Calculated properties

Cl3CsPb (Pnma, orthorhombic) by r2SCAN (remark: doubtful: it includes the strain energy of another functional's geometry) => E_form -1.77 eV/atom
GeLi2Se6W (R3, rhombohedral) by r2SCAN (remark: doubtful: it includes the strain energy of another functional's geometry) => E_form -0.52 eV/atom
C2Nb3W (Cm, monoclinic) by r2SCAN (remark: doubtful: it includes the strain energy of another functional's geometry) => E_form -0.51 eV/atom
TaSiC2 (P3m1), P3m1 order with 38% unlike pairs by PET-OMAD-S (machine-learned potential) => E_form 0.04 eV/atom
Ti2SnGeO8 (Cmm2) by TPSS (remark: doubtful: it includes the strain energy of another functional's geometry) => E_form -2.35 eV/atom
HfSe4Sn (Imma, orthorhombic) by AM05 (remark: doubtful: it includes the strain energy of another functional's geometry) => E_form -0.78 eV/atom
CdSSeSn (Pmm2, orthorhombic) by PBE => E_form -0.42 eV/atom
Cl6Rb2W (Fm-3m, cubic) by PET-OMat-S (machine-learned potential) => E_form -1.57 eV/atom; vs experiment: formation enthalpy = -1429 kJ/mol (single crystal, 298 K)
GaAlAsSb (P3m1) by LDA => E_form -0.24 eV/atom
Br6Cs2PbV (Fm-3m, cubic) by revPBE => E_form -1.53 eV/atom
CdGeIn2O6 (P-6m2, hexagonal) by MACE-MPA-0 (machine-learned potential) => E_form -1.45 eV/atom
ordered In0.5Ga0.5O (R3m, rhombohedral) by LDA => E_form -1.60 eV/atom